First-principles data

Q: What does r²SCAN+rVV10 give for the band of the Si-O stretch of OH bonded to Hf and Si (mixed with the motion of the slab's own bonds; one mode per cell) at the reacting site before the step Hf-O-H* + ZrCl4 → Hf-O-ZrCl3* + HCl (earlier: HfCl4 binds at O-H and loses Cl as HCl, then H2O replaces the grafted group's Cl with OH, releasing HCl (three times)) on hydroxylated α-cristobalite SiO2(101) (single silanols, 4.9 OH/nm²) (cell area 1.6 nm²) (remark: not checked against measurements)?
A: The out-of-plane IR intensity per cell is 24 km/mol.

Q: What does r²SCAN give for a single aluminum atom adsorbed on the Al-terminated (101) facet of Al3Ta in the D022 phase (unreconstructed surface, lowest-energy termination) (remark: this method missed its lab check on pure metals' adatoms; this ideal face wouldn't be stable in equilibrium)?
A: The barrier height for migration along the [010] direction is 0.84 eV and the migration barrier across [010] is 1.34 eV.

Q: What does r²SCAN+rVV10 give for the reaction OH* + BuSH → SBu* + H2O (BuSH = butanethiol) on TiN(111) ending in a complete oxygen layer at the would-be nitrogen sites, with every third O atom bonded to H (0.93 nm² supercell) (remark: this method missed its lab check on barriers)?
A: The activation energy E_a referenced to the adsorbed state is 2.95 eV and the transition-state energy relative to the separated reactants is 2.08 eV.

Q: What does HSE06 give for Y2Ru3Ge5 (space group Ibam) (r2SCAN structure, axes c < a < b) (remark: this method found a gap on its coarse mesh, which may be false)?
A: The ⟨v_F⟩ is 4.62 ×10⁵ m/s.

Q: What does scalar-relativistic Hartree-Fock give for a pair of neutral O and Co atoms in vacuum (lowest state found, E(AB) − E(A) − E(B)) (remark: not checked against measurements)?
A: The interatomic potential energy U(r) at r = 0.125 Å is 10456.7 eV, the interatomic potential energy U(r) at r = 0.15 Å is 7565.0 eV, the interatomic potential energy U(r) at r = 0.2 Å is 4289.1 eV, the interatomic potential energy U(r) at r = 0.25 Å is 2650.2 eV, the interatomic potential energy U(r) at r = 0.3 Å is 1759.1 eV and the interatomic potential energy U(r) at r = 0.35 Å is 1227.9 eV.

Q: What does PBE0-D3(BJ) give for the gas-phase reaction AlH2I → AlI + H2 (remark: the same calculation in ωB97M-V missed its lab check on main-group barriers)?
A: The single-step activation enthalpy at 298 K is 281.2 kJ/mol and the entropy change on activation at 298 K and 1 bar, one step is 8 J/(mol K).

Task: estimate the r²SCAN-D4//ωB97X-D3(BJ) result for the gas-phase ion-pair formation e⁻ + 4-MeC6H4NH2 → C7H7⁺ (SMILES Cc1cc[c]cc1) + NH2⁻ + e⁻ (parent molecule: 4-methylaniline) (remark: not checked against measurements).
Answer: thermodynamic energy threshold E_thr at 0 K 11.74 eV

Q: What does PBEsol ΔSCF on r²SCAN+rVV10 geometries give for a surface Ru atom (bonded to H, 6 Al and 4 Ru, and to C of the adsorbate; 0.1 Å above the adsorbate-free surface's top heavy atom) beside reacted AlMe2(OiPr) (split into C4H10AlO (on Al and Ru) and CH3 (on Ru)) on pristine RuAl(110) (θ = 1.00 nm⁻²) (remark: its lab check passed, but had no case like this; other products may be lower)?
A: The XPS chemical shift of Ru 3d5/2 from the substrate component is 0.11 eV.

Q: What does optB86b-vdW on r²SCAN geometries give for a cobalt atom occupying a nitrogen lattice site (CoN) in niobium(III) nitride (space group P-6m2) (rich conditions defined by equilibrium with the elemental solids or by vacancy formation energies falling to zero, other intermetallic or compound phases disregarded) (remark: not checked against measurements)?
A: The E_sol(Co), Nb-rich, μ_Co = E_bulk(Co) is 4.71 eV and the E_sol(Co), N-rich, μ_Co = E_bulk(Co) is 7.38 eV.

Q: What does r²SCAN+rVV10 give for polar orthorhombic (Pca21) HfO2 with Cd on 6.25% of the cation sites and compensating vacancies on 3.12% of the O sites (stress-free, one quasi-random Hf30Cd2O62 cell)?
A: The mean net Bader charge of Cd is 1.32 e, the mean net Bader charge of Hf is 2.72 e and the mean net Bader charge of O is -1.36 e.

Task: estimate the r²SCAN+rVV10 result for N2H4 precursor or reactant on an unpassivated cubic TaN (100) surface, distorted (molecularly adsorbed at 0.65 per nm²) (remark: the thin slab distorts; the surface is metastable, as it has a lower form).
Answer: shortest adsorbate–surface N–Ta distance 2.36 Å, largest N-N bond length change upon adsorption 0.032 Å and largest Δr(N–H) upon adsorption 0.011 Å

Task: estimate the r²SCAN+rVV10 result for the reaction MoO2Cl* + H2 → MoHO2* + HCl on hydroxylated monoclinic ZrO2(-111), with 4.5 bridging OH per nm², carrying the product of O-H* + MoO2Cl2 → O-MoO2Cl* + HCl (1.33 nm² supercell) (remark: the precursor's own reaction is doubtful).
Answer: H–Cl separation at the saddle point for the bond that forms 1.43 Å, Mo–H separation at the saddle point for the bond that forms 1.82 Å, H-H distance at the transition state, for a bond that the reaction breaks 1.18 Å, Mo–Cl separation at the saddle point for the bond that breaks 2.99 Å, lower limit on the imaginary-mode wavenumber at the TS 168 cm⁻¹ and zero-point correction to the TS energy referenced to the separated reactants 0.07 eV